Calculated properties

At the MS-PBEl level, silver incorporated on the palladium sublattice (site 3 of 3) in lanthanum palladium gallium arsenide La2Pd4GaAs3 (#21) (1/12 substitution) shows a density of states within about 0.4 eV of the Fermi level of 0.441 states/eV per atom.